- NaScGe₂O₆ pyroxene, (001) surface plane, 5.3 Å thick layer: MACE-MPA-0 (machine-learned potential) surface energy σ 1.08 J m-2
- Ca6 Se1 Te5 [C2/m], (010) surface plane, 13.2 Å thick layer: DFT-r2SCAN surface energy σ 0.66 J m-2
- La3GaO [C2/m], (110) surface, 12.4 Å film: DFT-r2SCAN surface energy σ 0.86 J m-2
- Cr1 Mn1 Nb2 [Fm3̄m], (110) surface plane, 8.6 Å thick layer: PET-OMat-S (machine-learned potential) surface energy σ 2.42 J m-2